{"compound": "short-circuited TiN(111)/Al0.67Sc0.33N(0001)/TiN(111) capacitor with a wurtzite film and Ti-terminated electrodes", "system": "8 cation planes thick, ordered alloy with zigzag chains of the rarer cation, rock-salt TiN strained to fit the film, abrupt single-domain model, with Pt in place of the metal of the electrode's first plane at its top interface, at the top electrode", "method": "RPBE on r²SCAN+rVV10 geometries", "remark": "the same calculation in r2SCAN+rVV10 missed its lab check; the electrode is strained by up to 5.6%; an electrode reconstructed; includes any change in the interface's bonding", "change in electron Schottky barrier height on polarization reversal (P away from minus toward the electrode) [eV]": -0.59}
{"compound": "orthorhombic (Pca2_1) Hf0.5Zr0.5O2(001) ferroelectric capacitor with W(110) electrodes at zero bias", "system": "8-cation-layer monodomain ordered-alloy film, abrupt interfaces, body-centered cubic tungsten strained to match, cubic fluorite as the polarization reference", "method": "LDA on r²SCAN+rVV10 geometries", "remark": "the same calculation in r2SCAN+rVV10 missed its lab check; includes any change in the interface's bonding", "change in electron Schottky barrier height on polarization reversal (P away from minus toward the electrode) [eV]": -0.43}